First-principles data

crystal	symmetry	system	method	result
Al5B3C6	Cm	-	derived from diffusion Monte Carlo on cohesion (with LDA's fixed nodes) and from the RPA on formation and cohesion (on r²SCAN's orbitals)	amount by which the random phase approximation underestimates the cohesive energy 0.39 eV atom⁻¹
CrTiF7	C2221	-	r²SCAN+U+rVV10	magnetic moment per atom 0.00 μ_B/atom
ZnIn2SnSb4	P-42c	-	r²SCAN+rVV10	density ρ 5.69 g/cc; decomposition energy ΔEd (compound minus competing phases) 5 meV/atom; cohesive energy (E_coh) 2.84 eV atom⁻¹; Fermi-level density of states 0.02 per eV per atom
Hf3VPd4Sn4	P-43m	-	r²SCAN	modulus of rigidity (G) 55 GPa; E 145 GPa
Cd2MnO4	I4/mmm	-	r²SCAN	theoretical band-gap energy 0.87 eV
YbYI5	C2/m	-	r²SCAN+rVV10	theoretical band-gap energy 0.47 eV
SrGaO	C2/m	-	r²SCAN	ΔHf -1.89 eV atom⁻¹
W3In	P4/nmm	-	r²SCAN	density ρ 15.01 g/cc; decomposition energy ΔEd (compound minus competing phases) 24 meV/atom; cohesive energy (E_coh) 6.55 eV atom⁻¹; Fermi-level density of states 0.40 per eV per atom
Tl2MoSe4	P21/c	-	r²SCAN	average volume per atom 31.8 Å^3/atom
Ce6Fe2Ga	C2/m	(20-1) surface	r²SCAN	vacuum work function 2.69 eV
YSn2TaN4	P1	-	r²SCAN+rVV10	decomposition energy ΔEd (compound minus competing phases) 102 meV/atom
Hf2Mo2N	P4/nmm	-	r²SCAN	ΔHf -0.68 eV atom⁻¹
Th2OsS	Cmcm	-	r²SCAN	ΔHf -1.16 eV atom⁻¹
PtSnSb	P213	no spin	r²SCAN+rVV10	ΔHf -0.42 eV atom⁻¹
ZnHfMoO6	P-421m	-	r²SCAN	ΔHf -2.51 eV atom⁻¹
Nd2Tb4O8(O2)	C2/m	-	r²SCAN	average volume per atom 14.1 Å^3/atom